When Cu16Cd7NiSn8S32 (Fmm2) is calculated with r2SCANh, the E_f is -0.56 eV atom⁻¹.
We ran rev-vdW-DF2 on Ga2TeS (P3m1) and found that its E_f is -0.32 eV atom⁻¹.
When Cu8Hg3RhSi4Te8Se8 (C2) is calculated with r2SCAN+rVV10, the E_f is -0.20 eV atom⁻¹.
When GaAl3N4 (Cm) is calculated with r2SCAN meta-GGA, the E_f is -1.38 eV atom⁻¹.
When Mg3ZnTe4 (P-43m) is calculated with r2SCAN+rVV10, the E_f is -0.89 eV atom⁻¹.
When calcium thioaluminate (Imma) is calculated with r2SCAN meta-GGA, the E_f is -1.45 eV atom⁻¹.
We ran r2SCAN meta-GGA on CaRh4P3 (P4/mmm) and found that its E_f is -1.00 eV atom⁻¹.
When YRu2SiC (Cmcm) is calculated with r2SCAN+rVV10, the E_f is -0.69 eV atom⁻¹.